Calculated properties

Formula	Symmetry	Case	Functional	Remark	Result
diamond-cubic Ge	Fd-3m	As on Ge's site next to P on Ge's site, in its lowest form at each charge	r²SCAN	the pair may not be bound	minimum principal component of the elastic dipole tensor, charge state +2, Fermi level at the valence band maximum (positive for expansion) 0.7 eV; middle principal elastic dipole moment at charge +2, Fermi level at VBM (sign convention: positive expands the crystal) 0.7 eV; largest principal value of the elastic dipole tensor in charge state +2 with the Fermi level at the VBM (positive for lattice expansion) 1.0 eV
sinoite (disilicon dinitride oxide)	-	H interstitial defect paired with an O vacancy defect, charge +1, Cs symmetry	r²SCAN	the H fills the vacancy	mean separation of the defect's hydrogen atom from 2 neighbouring silicon atoms 1.704 angstrom; total spin moment m_spin 0 Bohr magnetons
an O vacancy with added 2 H near the interface of amorphous Al2O3 on amorphous InGa3Zn2O8	-	0.4 Å into the amorphous Al2O3 from interface 2	HSE06	one site in one model; not checked against measurements	binding energy of 2 H relative to free atoms (positive = bound), in charge state +1 before and after 3.41 eV
the reaction SiHCl3* → SiCl3* + H* on Ni/Si-terminated NiSi(111)	-	-	optB88-vdW//rev-vdW-DF2	not checked against measurements	energy of reaction with all species adsorbed separately -1.31 eV
neutral Ni atom interacting with a neutral Nb atom in vacuum	-	lowest electronic state found, relative to the separate atoms	scalar-relativistic ωB97M-V	not checked against measurements	E_int at R = 0.25 Å 11597.1 eV; E_int at R = 0.3 Å 7463.2 eV; E_int at R = 0.35 Å 4993.1 eV; E_int at R = 0.4 Å 3478.8 eV; E_int at R = 0.45 Å 2477.0 eV; E_int at R = 0.5 Å 1808.4 eV
*SiF3I → *SiF2I + *F on NiSi2(111) (Si-terminated)	-	-	RPBE//rev-vdW-DF2	the path may rise further; only an estimate, as no saddle converged; the reactant is unbound in this method, so this means little	activation barrier relative to the adsorbed reactant 0.77 eV
aqueous Ga-N scission with HF as the etching species (GaCl2(H2O)-NH2 cluster for GaN)	-	3 further explicit waters, etchant at 1 mol/L, a path on which the metal first binds the new group	r²SCAN-D4/SMD//B3LYP-D4	this method missed its lab check; the change with temperature is unreliable; the metal has fewer neighbors than in many solids, so may react far more easily than its film; the metal may hold too few waters; ωB97M-V's barriers on metals are below measured ones	log10 of the Eyring rate constant per bond (s⁻¹) at 80 °C and 1 M etchant 5.3
a 5-atom Cu cluster on Si(100)-(2×1), with one OH and one H on each dimer, and every OH on the same side of the row	-	lowest form found, unreacted with the surface	PBEsol	the same calculation in r2SCAN+rVV10 missed its lab check; an atom lies within the surface; includes the cost of raising sunken adatoms to the surface; rests on an intact structure that is metastable against reacting with the surface	binding energy per atom relative to isolated adatoms (positive = bound) 0.37 eV
the reaction SiF3N(CH3)2* → SiF2N(CH3)2* + F* on Si-terminated Mo3Si(110)	-	-	rev-vdW-DF2	the barrier may be too low, as DFT didn't follow the whole path; DFT didn't follow the whole path	dTS(Si-F), breaking bond 2.19 angstrom; ν_imag of the transition state (magnitude, slab frozen) 80 cm^-1; net Bader charge of the adsorbate at the transition state -0.80 e; E_ZPE(TS) − E_ZPE(IS) -0.01 eV
polar orthorhombic (Pca21) HfO2 with Si on 3.12% of the cation sites	-	stress-free, one quasi-random Hf31SiO64 cell	HSE06	not checked against measurements	orientationally averaged ε∞ 4.38
Me2NH on bare Ta(110)	-	coverage 0.81 per nm², intact	vdW-DF2	the same calculation in r2SCAN+rVV10 missed its lab check	electronic adsorption energy ΔE_ads, exothermic negative -0.94 eV
the gas-phase ion-pair formation e⁻ + GeMe3 → GeMe2⁺ + CH3⁻ + e⁻	-	-	PBE0-D3(BJ)//ωB97X-D3(BJ)	not checked against measurements	thermochemical threshold Eth(0 K) 9.93 eV